Calculated properties

3R-GaSe, Ta on the Ga site (TaGa) (site 2 of 2), 1 in every 14 substituted by vdW-DF-C09 (remark: doubtful: it includes the strain energy of another functional's geometry) → substitution energy 2.95 eV
Ti4Zn (I4/mmm), Ta substituting for Ti (next to 12 Ti), 1 in 20 by DFT-HSE06 → substitution energy 0.10 eV
Sr3Au4Cu2 (No. 12), Zn on the Cu site (ZnCu), 1 in every 6 substituted by BEEF-vdW (remark: doubtful: it includes the strain energy of another functional's geometry) → substitution energy -0.28 eV
chalcopyrite CdSiP2, Te on the Si site (TeSi), 1 in every 10 substituted by DFT (LDA) (remark: doubtful: it includes the strain energy of another functional's geometry) → substitution energy 3.23 eV
HfO2 (No. 29), W on the Hf site (WHf), 1 in every 8 substituted by DFT (LDA) (remark: doubtful: it includes the strain energy of another functional's geometry) → substitution energy 6.52 eV
La3InO6 (No. 36), As on the O site (AsO) (site 4 of 4), 1 in every 24 substituted by DFT-r2SCAN → substitution energy 5.68 eV
Nb2W2STe7 (No. 156), Cl on the S site (ClS), 1 in every 4 substituted by DFT-HSE06 (remark: doubtful: it includes the strain energy of another functional's geometry) → substitution energy 0.88 eV
MgZrGa6 (P4/mmm), Cd substituting for Ga (site 2 of 2), 1 in 24 by WC (remark: doubtful: it includes the strain energy of another functional's geometry) → substitution energy 0.34 eV